{"formula": "YRuSi", "sg": "P4/nmm", "case": "(100) surface, 6.2 Å film", "xc": "HISS", "theoretical band-gap energy [eV]": 0.00}
{"formula": "(010) W2K2O7 surface", "sg": "P21/c, No. 14", "case": "20.6 Å thick film", "xc": "BEEF-vdW", "theoretical band-gap energy [eV]": 2.52}
{"formula": "HfTi2Al2", "case": "(100) film, about 7 Å thick (on the ordered crystal's own axes)", "xc": "HSE06", "theoretical band-gap energy [eV]": 0.00}
{"formula": "RuRh2Pt", "sg": "I-4m2", "xc": "PBEsol", "theoretical band-gap energy [eV]": 0.00}
{"formula": "(010) Ga3La3Ge surface", "sg": "Imm2, No. 44", "case": "11.1 Å thick film", "xc": "HSE06", "theoretical band-gap energy [eV]": 0.00}
{"formula": "(010) TaAgRb2S4 surface", "sg": "Fddd, No. 70", "case": "16.9 Å thick film", "xc": "HSEsol", "theoretical band-gap energy [eV]": 2.78}
{"formula": "Na2CdTiO4", "sg": "I-4", "case": "(100) surface, 5.1 Å film", "xc": "HSE06", "theoretical band-gap energy [eV]": 3.68}
{"formula": "SrHgO2", "case": "(11-20) film, about 12 Å thick, with Zn for the outermost Hg", "xc": "PBEsol", "theoretical band-gap energy [eV]": 2.27}
{"formula": "Ga5NPAs3", "sg": "Imm2", "xc": "PBEsol", "remark": "doubtful: the gap is so narrow that the bands may be crossed or inverted", "theoretical band-gap energy [eV]": 0.09}
{"formula": "Li2SrSnSe4", "sg": "I-42m", "case": "(100) surface, 3.5 Å film", "xc": "HISS+SOC", "theoretical band-gap energy [eV]": 3.12}
{"formula": "(100) Zn2Rh2Ba surface", "sg": "I4/mmm, No. 139", "case": "6.7 Å thick film", "xc": "HSE06", "theoretical band-gap energy [eV]": 0.00}
{"formula": "Ta2Zr2Mg5", "sg": "Immm, No. 71", "xc": "HSE06", "theoretical band-gap energy [eV]": 0.00}
{"formula": "TiVMo2N4", "sg": "P-6m2", "xc": "HSE06", "theoretical band-gap energy [eV]": 0.00}
{"formula": "AgMgBa", "case": "(001) surface slab, ≈9-Å-thick layer, indices in the ordered crystal's lattice basis", "xc": "HSE06", "theoretical band-gap energy [eV]": 0.00}
{"formula": "(110) AlCuCoTa surface", "sg": "F-43m, No. 216", "case": "10.5 Å thick film", "xc": "HSE06", "theoretical band-gap energy [eV]": 0.00}
{"formula": "(010) BiMnCa2O6 surface", "sg": "C2/m, No. 12", "case": "8.3 Å thick film", "xc": "HSE06", "remark": "not the ground state", "theoretical band-gap energy [eV]": 0.00}